RbPbI₂Br [Pmmm], P = 1.5 GPa
functional: GGA-PBEsol
hole mass (harmonic mean over directions): 0.316 m_e

SnSi₂Ge₃ [Cc], biaxially strained by +1.5% in the (001) plane, cell otherwise fixed
functional: r²SCAN
hole mass (harmonic mean over directions): 0.102 m_e
energy relative to the unstrained cell: 5.730 meV/atom
mean in-plane stress, positive in tension: 2.673 GPa